Simulation summary

Rh3W (Pmmn) by r2SCAN meta-GGA -> DOS(E_F) 0.85 per eV per atom